First-principles data

formula, symmetry, functional, remark, result
ε-GaSe (0001) on top of rhombohedral NaInS2 (10-11), -, r²SCAN+rVV10, -, work of interfacial separation 0.226 J m-2; minimum distance across the interface d_min 2.92 angstrom; interfacial dipole 0.165 eV
"LaYO3/BaZrO3 interface, coherently strained to (001)-oriented LaYO3", -, a dielectric-dependent hybrid with spin–orbit coupling, -, valence band lineup (LaYO3 measured from BaZrO3) 0.158 eV; computed E_g(LaYO3) 6.86 eV; computed E_g(BaZrO3) 5.10 eV
"F-43m CdSe(100) on Fd-3m ZnGa2O4(100), fit 2", -, r²SCAN+rVV10 with HSE06 band edges, -, valence band lineup (CdSe measured from ZnGa2O4) 2.72 eV; conduction band lineup (CdSe measured from ZnGa2O4) -0.309 eV
amorphous La0.9Y0.1O1.09N0.27 on 4H-SiC, -, r2SCAN, a learned potential made the glass, insulator density 5.74 g cm⁻³; electronic dielectric constant of the gate insulator 4.67
Ta12Ni11B10 (tantalum nickel boride), P-6m2, revTPSS, -, ΔH_f -0.38 eV per atom
intermetallic TiTa3, Immm, r2SCAN, -, ΔH_f 0.06 eV per atom
"face-centered cubic Ag (111) on top of cubic ZnSe (111)A, fit 3", -, r²SCAN+rVV10, this method failed a lab check: work of separation, work of interfacial separation 0.869 J m-2
I4/mcm Mo5Ge3(101) on P42/mnm ZnF2(101), -, r²SCAN+rVV10 with HSE06 band edges, this method failed a lab check: a barrier's change between two metals on one substrate, n-type Schottky barrier height 1.44 eV; p-type Schottky barrier height 4.71 eV
monolayer ZrSeS stacked on monolayer WS2, -, r²SCAN+rVV10 with HSE06 band edges, -, conduction band lineup (ZrSeS measured from WS2) -1.03 eV
monolayer WSSe (S side down) on IrO2(110), -, r²SCAN+rVV10, -, unrelaxed work of separation W_sep 0.652 J m-2; interfacial spacing 2.06 angstrom; WF of the contact 6.06 eV; sheet-induced vacuum level shift -1.47 eV
"Fm-3m CaF2(110) on C2/c BiO2(100), fit 3", -, r²SCAN+rVV10 with HSE06 band edges, -, valence band lineup (CaF2 measured from BiO2) -2.42 eV; conduction band lineup (CaF2 measured from BiO2) 4.77 eV
hexagonal MoSe2 (0001) on top of orthorhombic PdSe2 (001), -, r²SCAN+rVV10, -, work of interfacial separation 0.347 J m-2; minimum distance across the interface d_min 3.36 angstrom; interfacial dipole 0.0168 eV
hexagonal NbN (10-10) on top of cubic CaS (100), -, r²SCAN+rVV10, -, minimum distance across the interface d_min 2.99 angstrom; interfacial dipole 0.538 eV
hexagonal Hf (10-11) on top of rock-salt MgO (100), -, r²SCAN+rVV10, -, minimum distance across the interface d_min 2.23 angstrom; interfacial dipole 2.43 eV
Sr5Cd3Sb3F7, P4/nmm, r²SCAN+rVV10, -, ΔH_f -2.73 eV per atom
In2Se3-oct on PtSe2, -, HSE06 with r²SCAN's spin-orbit shift, -, computed E_g(PtSe2) 1.74 eV; computed E_g(In2Se3-oct) 1.50 eV